First-principles data

At the HSE06 on r2SCAN geometries level, Pd interstitial at the 30° Shockley partial dislocation in Si (#227) (Burgers vector 1/6⟨112⟩, line along ⟨110⟩, glide plane (111), core structure: glide set, with its core atoms paired along the line, one defect per 15.4 Å of line) (remark: the same calculation in r2SCAN missed its lab check) shows a binding energy to the dislocation (positive if they attract, charge 0) of 0.76 eV.